| Compound | Symmetry | System | Theory | Remark | log10 of the helium solubility (atoms per host atom) at 100 °C | log10 of the helium solubility (atoms per host atom) at 400 °C | log10 of the helium solubility (atoms per host atom) at 800 °C |
|---|---|---|---|---|---|---|---|
| Mo3Al | Pm-3n | interstitial He, under 1 bar of He, if no compound forms | DFT (r2SCAN) | not checked against measurements | -75.5 | -44.5 | -30.1 |